DFT results

Within DFT-r2SCAN, Ba2VN3 in No. 64 (absolute temperature 300 K) is found to have a cubic anharmonic force as a percentage of the harmonic force at classical thermal displacements of 15, a percentage of the inverse lifetime of heat-carrying phonons due to four-phonon collisions of 14 and a tunnelling contribution as a percentage of thermal conductivity of 13.
Within r2SCAN with spin–orbit coupling, Sr4SbNTe in No. 63 (remark: The undoped crystal's own electrons and holes change the coefficient by 10 μV/K or more up to 10¹⁹ per cm³ at 900 K, and the second set's often at heavier doping and lower temperature too. Those values hang on the gap, and on giving electrons and holes the same relaxation time. r2SCAN usually makes a gap too narrow. HSE06 gives these bands a gap of 1.09 eV) is found to have an undoped Seebeck coefficient α at 600 K (scattering rate ∝ DOS) of -492 μV K⁻¹ and an undoped Seebeck coefficient α at 900 K (scattering rate ∝ DOS) of -368 μV K⁻¹.